DFT results

With v2-sregTM, we obtain for a neutral zirconium-on-ruthenium antisite defect in ScZrRu2 (Fm-3m, No. 225) (calculated in a cell of 32 atoms) (remark: doubtful: the average over energy may be far from the value at the Fermi level itself, and can even change the other way) a DOS near E_F (about ±0.4 eV) of 0.537 states/eV per atom.
With r²SCAN, we obtain for BaMgLaRuO6 (I-4, No. 82) (remark: not the ground state) a maximum local spin moment of 1.742 μ_B.
Calculations on the Ba3Ag2Zn4 (001) surface (C2/m, No. 12) (8.9 Å slab) with r²SCAN yield a DOS near E_F (about ±0.2 eV) of 0.681 states/eV per atom.
With HISS+SOC, we obtain for the (11-20) face of cesium tribromide (CsBr3) (R-3m, No. 166) (16.0 Å slab) (remark: doubtful: it includes the strain energy of another functional's geometry) a surface energy of 0.06 J m⁻².
With PET-OMat-S (machine-learned potential), we obtain for ScU3Cu8Si8 (I4mm, No. 107) a heat of formation of -0.29 eV atom⁻¹.
With PET-OMat-S (machine-learned potential), we obtain for InGa3N2Sb2 (C2, No. 5) a heat of formation of 0.01 eV atom⁻¹.
Calculations on chromium-site lead in A15 Cr3Ge (1-in-24 replacement) with HSE06 yield a DOS near E_F (about ±0.4 eV) of 0.529 states/eV per atom.
Calculations on HfZrNbVN4 (P1, No. 1) with MACE-MPA-0 (machine-learned potential) yield an excess enthalpy over a mechanical mixture of Cm Hf2NbVN4 and Cm Zr2NbVN4 of -0.917 meV atom⁻¹.